{"compound": "L12 TiZn3", "space_group": "Pm-3m", "method": "WC", "density of states within about 0.4 eV of the Fermi level [states/eV per atom]": 0.737}
{"compound": "TiCr₂Te₄", "space_group": "C2/m, No. 12", "method": "DFT-r2SCAN", "density of states within about 0.4 eV of the Fermi level [states/eV per atom]": 0.299, "spin polarisation near the Fermi level [%]": 91.85, "largest spin moment on one atom [μB]": 3.571}
{"compound": "GaAlCo₂Rh₂Mn₂", "space_group": "P4̄m2, No. 115", "system": "1/1 superlattice", "method": "DFT-PBEsol", "density of states within about 0.4 eV of the Fermi level [states/eV per atom]": 0.603, "spin polarisation near the Fermi level [%]": 68.93, "largest spin moment on one atom [μB]": 3.062, "magnetocrystalline anisotropy (positive for an easy axis) [meV/atom]": 0.002, "magnetocrystalline anisotropy per volume (positive for an easy axis) [MJ/m³]": 0.020, "orbital moment of the most magnetic element [μB]": 0.027}
{"compound": "LaAuIn3", "space_group": "I4mm", "method": "vdW-DF3-opt1", "density of states within about 0.4 eV of the Fermi level [states/eV per atom]": 0.332}
{"compound": "TiCo3", "space_group": "I4/mmm", "method": "DFT-PBEsol", "remark": "doubtful", "density of states within about 0.4 eV of the Fermi level [states/eV per atom]": 1.364, "spin polarisation near the Fermi level [%]": -7.23, "largest spin moment on one atom [μB]": 0.445}
{"compound": "NbTaN₂", "space_group": "Pmma, No. 51", "system": "1/1 superlattice", "method": "DFT-r2SCAN", "density of states within about 0.4 eV of the Fermi level [states/eV per atom]": 0.175}
{"compound": "GaAlMg₂Y₂La₂", "space_group": "P4mm, No. 99", "system": "1/1 superlattice", "method": "TASK", "density of states within about 0.4 eV of the Fermi level [states/eV per atom]": 0.546}
{"compound": "In₄AuAg", "space_group": "P6̄m2, No. 187", "system": "1/1 superlattice", "method": "DFT-HSE06", "density of states within about 0.4 eV of the Fermi level [states/eV per atom]": 0.282, "highest zone-centre vibration of the computed cell [cm⁻¹]": 152.0}
{"compound": "NaPoSe2", "space_group": "I41/amd", "method": "DFT-PBEsol", "density of states within about 0.4 eV of the Fermi level [states/eV per atom]": 0.220}
{"compound": "RuTaGe", "space_group": "Pnma, No. 62", "method": "HISS", "density of states within about 0.4 eV of the Fermi level [states/eV per atom]": 0.404}
{"compound": "MgTaPtAu", "space_group": "P4mm", "system": "1 + 1 superlattice", "method": "DFT-HSE06", "density of states within about 0.4 eV of the Fermi level [states/eV per atom]": 0.418}
{"compound": "AlMgGa₂Zn₄", "space_group": "C2/m, No. 12", "system": "1/1 superlattice", "method": "DFT-HSE06", "density of states within about 0.4 eV of the Fermi level [states/eV per atom]": 0.261}